Formula; Symmetry; System; Theory; Remark; Result
Ti₂PS₂; R3̄m; -; HISS; -; density of states within about 0.2 eV of the Fermi level 0.365 states/eV per atom
Au6AgSn5; Pm; neutral Sn vacancy (site 1 of 5), 24-atom cell, from the pure elements; MS-B86bl; doubtful: it includes the strain energy of another functional's geometry; formation energy 1.21 eV
Sc₃GaO₆; Cmc2₁; neutral vacant oxygen site (site 3 of 4), vs. pure elements, 40 atoms/cell; r2SCAN; -; formation energy 6.64 eV
Mn₂FeCo₅Ni₁₂; Pm; -; r2SCAN; -; formation energy -0.08 eV per atom
TaMo₃(001); P4/nmm; 12.7 Å thick film; HSE06; -; density of states within about 0.2 eV of the Fermi level 1.032 states/eV per atom
Cs2OsO4; I-42m; -; HSE06; -; bulk modulus 14 GPa
Ga3PAs2; C2; (100) surface, 5.9 Å film; LDA; -; electron affinity 5.07 eV
PrSF(100); P4/nmm; 3.9 Å thick film; HSE06; -; largest spin moment on one atom 1.926 μB